SrCrVO5 [C2/c] was studied in r2SCAN+U shifted to the HSE06 gap, where its 589 nm refractive index along an indicatrix axis inclined at 10° to a equals 2.14, its refractive index n_b at 589 nm equals 2.22 and its refractive index n for 589 nm light polarised almost normal to the a–b plane equals 2.29.
Within r2SCAN+rVV10 shifted to the HSE06 gap, Sr3Ce2ZrAs6 [C2/m, monoclinic] is found to have a long-wavelength limit of the optical refractive index n_∞ of 3.77, a clamped-ion dielectric permittivity ε(∞) of 14.2, a refractive index n (λ = 589 nm) of 3.03, a Δn(λ → ∞) of 0.496, a refractive-index anisotropy at 589 nm of 0.291 and a threshold energy for direct absorption of 1 per micrometer of 1.24 eV.